Compound & Case & Method & Ce-NH3 bond order (Wiberg) & Bond order between cerium and coordinated OH⁻ from Wiberg analysis & Lowest Ce–H2O bond order (Wiberg) & Greatest Ce–O$_{w}$ Wiberg index among the water ligands \\
\hline
aqueous-phase [Ce(NH$_{3}$)(OH)(H$_{2}$O)$_{7}$]3+ & capped square antiprismatic, singlet & ωB97M-V/SMD//B3LYP-D4 with no outer waters & 0.47 & 1.37 & 0.33 & 0.38 \\